At the r2SCAN, against HSE06's band edges level, a Zn-for-Ti substitution in tetragonal perovskite BaTiO3 shows an ionisation energy of the defect's deepest level with respect to the closer band edge of 0.40 eV.